Calculated properties

* AlGaAg₂Se₄ (No. 82): HSE06 calculated min. direct gap 1.853 eV
* B1 MgO, -2% uniaxial strain along [001]: HSE06 calculated min. direct gap 6.678 eV; vs measured: unstrained MgO (rock salt, Fm-3m): band gap = 7.7 eV
* AlAgO₂ (No. 194), +1.5% biaxial strain in the (11-20) plane, other dimensions held: GAM calculated min. direct gap 1.912 eV
* defect chalcopyrite In₂ZnTe₄, on the lattice of CdIn2Te4: HSE06 calculated min. direct gap 1.639 eV; vs measured: unstrained In2ZnTe4 (I-4): smallest direct gap = 1.87 eV (reflectivity)